Task: estimate the r2SCAN meta-GGA result for a film with its surfaces parallel to the (0001) planes of V3Ru2Fe2 (≈12-Å-thick layer with the outermost Fe substituted by Co, indices in the ordered crystal's lattice basis) (remark: doubtful).
Answer: net magnetic moment 0.13 μB per atom

Task: estimate the MACE-MPA-0 (machine-learned potential) result for a (110)-oriented Sc2NiIn surface [P4/mmm] (film thickness 4.5 Å).
Answer: surface energy 0.94 J/m²